HSE predicts that BiSb3Te6 (100) in Imm2 (6.5 Å film) has an E_vac − EF of 4.63 eV. HISS predicts that Ni replacing Ta in TiAl3-type TaPd3 (1 in 9) has an average DOS within approximately ±0.4 eV of the Fermi level of 0.279 states/eV per atom, a spin polarization near EF of 4.03 %, a total spin moment ms of the cell of 1.808 Bohr magnetons and a maximum atom-resolved spin moment of 1.585 Bohr magnetons. r²SCAN predicts that a neutral vacant C site (site 6 of 8) in W3Si5C8 in Pm (64-atom cell) has an average DOS within approximately ±0.4 eV of the Fermi level of 0.274 states/eV per atom. r²SCAN predicts that Hf2NiCu3Al2 (11-20) in P3m1 (4.1 Å film) has an E_vac − EF of 4.31 eV. WC gives bcc Au an average DOS within approximately ±0.4 eV of the Fermi level of 0.278 states/eV per atom. HSE gives AcBr2I in Cmcm a calculated band gap Eg of 3.78 eV. r²SCAN predicts that CaRuO4 in I4_1 has a lattice parameter a of 5.196 angstrom and a lattice parameter c of 11.45 angstrom. MACE-MPA-0 (machine-learned potential) gives Mn substituting for Nb (site 2 of 2) in NbSe2 in P63/mmc (1 in 12) (remark: doubtful: it includes the strain energy of another functional's geometry) an energy of substitution of 1.50 eV. r²SCAN predicts that Ba6Pd2Zn (11-20) in P-31m (11.8 Å film) has a surface formation energy of 0.47 J/m². HSE gives orthorhombic CaZrO3 in Pnma a formation energy per atom of -3.43 eV atom⁻¹. Measurements on CaZrO3 (Pnma) find a formation enthalpy of -1765.2 kJ/mol, or -3.6591 eV/atom (298 K). HSE gives Y replacing Ca in Ca2SiS4 in Fddd (1 in 8) (remark: doubtful) a calculated maximum gap around the Fermi energy of 3.215 eV, a total spin moment ms of the cell of 0.000 Bohr magnetons and a maximum atom-resolved spin moment of 0.000 Bohr magnetons. HSE predicts that Ni replacing Pd in MgPt5Pd2 in C2/m (1 in 8) has an energy of substitution of 0.52 eV. GGA-PBEsol gives TiV3 (110) in Cmcm (9.9 Å film) a surface formation energy of 2.40 J/m². GGA-PBEsol gives LaHS2 in P21/m a volume per atom of 21.4 Å³ per atom. r²SCAN predicts that a neutral Co-on-Nb antisite in NbRhCoGa in I-4m2 (32-atom cell) has an average DOS within approximately ±0.4 eV of the Fermi level of 0.530 states/eV per atom. r2SCAN+D3(BJ)-ATM gives the (110) surface of Ba8Au2P in C2/m (15.9 Å film) an average DOS within approximately ±0.2 eV of the Fermi level of 1.030 states/eV per atom. HSE gives Cl substituting for O (site 1 of 2) in LaCoO3 in Pnma (4.17% Cl) a total spin moment ms of the cell of 5 Bohr magnetons and a maximum atom-resolved spin moment of 2.218 Bohr magnetons. DFT-LDA gives P replacing N in Ba2IrAgN in P4/mmm (1 in 6) (remark: doubtful: it includes the strain energy of another functional's geometry) an energy of substitution of 1.35 eV. DD-PBE0 gives a neutral In vacancy (site 1 of 2) in Y3Sc2In3N8 in C2/m (32-atom cell) a calculated maximum gap around the Fermi energy of 1.657 eV, a calculated ε(lowest unoccupied) − ε(highest occupied) of 0.000 eV, a total spin moment ms of the cell of 3 Bohr magnetons and a maximum atom-resolved spin moment of 0.468 Bohr magnetons. GGA-PBEsol predicts that a neutral Ru-on-Li antisite defect in LiSr2RuO6 in Fm-3m (40-atom cell) has an average DOS within approximately ±0.4 eV of the Fermi level of 0.558 states/eV per atom. r2SCAN+D3(BJ)-ATM gives La5Ru3Ga2 in I2_13 a calculated ε(lowest unoccupied) − ε(highest occupied) of 0.000 eV. DFT-LDA gives HfMoN (100) in P4/nmm (9.5 Å film) an average DOS within approximately ±0.2 eV of the Fermi level of 0.628 states/eV per atom. AM05 predicts that a neutral vacant Hg site (site 1 of 2) in MgCd2Hg2Te5 in Cm (30-atom cell) has a calculated maximum gap around the Fermi energy of 0.721 eV and a calculated ε(lowest unoccupied) − ε(highest occupied) of 0.000 eV. vdW-DF2 predicts that ZrAuZn4 in P6/mmm has an average DOS within approximately ±0.4 eV of the Fermi level of 0.403 states/eV per atom.